Computed values

formula	symmetry	system	theory	remark	EA [eV]
ordered In₀.₅Ga₀.₅Se₀.₅Te₀.₅	#160	free-standing 2D crystal, 2 layers thick	HSE06@PBE	doubtful	4.29
Hg₃AsSe₃SI	#186	free-standing 2D crystal, 3 layers thick	PBEsol+D3(BJ)	doubtful	3.87